Calculated properties

According to harmonic transition-state theory on RPBE//rev-vdW-DF2, the reaction Ru(CH3C(CH)C(CH2)CH3)* → Ru* + CH3C(CH)C(CH2)CH3* on Ru(10-15) (remark: no saddle was found on the path) has a log10 of the forward rate constant in s⁻¹ (200 °C) of 6.4, a log10 of the forward rate constant in s⁻¹ (300 °C) of 7.7, a log10 of the forward rate constant in s⁻¹ (400 °C) of 8.7 and a log10 of the backward rate constant in s⁻¹ (300 °C, per site at unit coverages) of 10.0.

At the r²SCAN level, the 15 non-hydroxyl O atoms (those within 4 Å of the defect) at interstitial H (charge +1; as a hydroxyl; nearest metals Zn at 2.5 Å, Zn at 2.5 Å, Zn at 2.5 Å, Ga at 3.2 Å and Ga at 3.2 Å) in amorphous In-Ga-Zn oxide (In:Ga:Zn = 1:2:1) (remark: not checked against measurements; a learned potential made the glass; without the cell's charged background, about 0.2 eV higher per unit of positive charge) shows a mean initial-state O 1s binding-energy shift (relative to the same atoms without the defect) of 0.12 eV.

At the HSE06 on r2SCAN+rVV10 geometries level, tetragonal (P42/nmc) Hf0.5Zr0.5O2 doped with Y on 6.25% of the cation sites, with compensating vacancies on 1.56% and uncompensated vacancies on 1.56% of the O sites (0 GPa, Hf15Zr15Y2O62 quasirandom supercell, single configuration) (remark: the same calculation in r2SCAN+rVV10 missed its lab check) shows an energy relative to the polar Pca21 phase of 15.6 meV per formula unit.

At the r2SCAN with HSE06 band edges level, Co at the Al position in zinc-blende AlP (best-case growth conditions for incorporation, μ_Co = -0.53 eV and μ_Al = -0.98 eV with the elemental standard states as zero) (remark: not checked against measurements) shows a formation energy with Fermi level at valence band top (charge +2) of 1.67 eV, a formation energy with Fermi level at valence band top (charge +1) of 1.64 eV, a formation energy with Fermi level at valence band top (charge 0) of 2.04 eV, a formation energy with Fermi level at valence band top (charge -1) of 2.90 eV, a formation energy with Fermi level at valence band top (charge -2) of 5.56 eV and a formation energy with Fermi level in mid gap of 1.76 eV.

At the r²SCAN level, interstitial Cr in GaAl7N8 (space group Cm) (an ordered alloy) (remark: a lower state may be missing) shows a unpaired electrons (charge +3) of 3, a unpaired electrons (charge +2) of 2, a unpaired electrons (charge +1) of 1, a local moment on the Cr atom (charge +3, in its PAW sphere) of 2.42 μB, a local moment on the Cr atom (charge +2, in its PAW sphere) of 1.60 μB and a local moment on the Cr atom (charge +1, in its PAW sphere) of 0.79 μB.

At the PBEsol on rescaled r2SCAN geometries level, (210) cleavage of Si (space group Fd-3m) (separated into stepped faces in a 6.66 Å by 10.18 Å, 103° simulation cell) (remark: not checked against measurements; may be of another magnetic state) shows a relaxed work of separation (both faces together, for the lowest structure found in r2SCAN) of 2.98 J/m².

According to LAK on r2SCAN geometries, an O atom (bonded to 1 In, 1 Ga and 1 Zn; 2.95 Å from the defect) at an O vacancy (charge 0; the missing O was bonded to 2 In and 1 Ga; nearest metals In at 1.6 Å, Ga at 1.9 Å, In at 2.0 Å, Ga at 3.2 Å and Ga at 3.2 Å) in amorphous oxide with a metal composition of In:Ga:Zn = 1:3:2 (remark: such values missed their lab check; a learned potential made the glass) has a quadrupole coupling C_Q of ¹⁷O of 4.26 MHz.

According to HSE06 on r2SCAN+rVV10 geometries, an unsupported 8-cation-layer (101) slab cleaved from ferroelectric o-HfO2 (Pca21) (polar axis along c, under +1.5% biaxial strain, clean surfaces) (remark: not checked against measurements; it may have no barrier to the lower form; only metastable; the k-mesh can miss a band edge) has an ionisation energy (polarization's positive face) of 5.26 eV, an ionisation energy (polarization's negative face) of 7.50 eV, an electron affinity (polarization's positive face) of 1.64 eV, an electron affinity (polarization's negative face) of 3.87 eV and a calculated band gap (counting any surface states) of 3.62 eV.

At the ωB97M-V/C-PCM//B3LYP-D4 level, the splitting of the silicon–fluorine bond of SiH(SiH3)2–F (a cluster mimicking silicon etched with a halogen) by solvent water with assistance from HF (adduct-free direct pathway, 1 M etchant, 3 added explicit waters) (remark: this method missed its lab check) shows a Gibbs energy barrier at 25 °C (largest rise from the reactants or any minimum reached first) of 78.7 kJ/mol and a log10 of the Eyring rate per bond in s⁻¹ (25 °C, 1 mol/L of etchant) of -1.0.

According to r²SCAN, B migration by the interstitial mechanism in Mo (space group Im-3m) (at the highest saddle for diffusion in three dimensions, B next to 4 Mo) has a shortest B-Mo distance of 2.05 Å, a distance of B from the nearest ideal Mo site of 1.76 Å and a length of B's hop of 1.58 Å.

According to rev-vdW-DF2//r2SCAN+rVV10, the reaction Zr* + 4 F* + 2 SiBr4(g) → Zr vacancy + ZrF2Br2(g) + 2 SiFBr3(g) at a top Zr atom (originally bonded to 6 F) on β-phase ZrF4(-111) (A = 1.80 nm² per surface cell) (remark: r2SCAN+rVV10 missed its lab check on which materials etch) has an overall reaction energy per atom removed of 1.52 eV.

According to RPBE, Ru at the Co position in CaF2-type CoSi2 (remark: not checked against measurements) has a relaxation volume of 7.1 Å³, a slope of the formation energy with tensile biaxial strain in the (001) plane of -57 meV/% and a slope of the formation energy with tensile strain under uniaxial stress along [100] of -18 meV/%.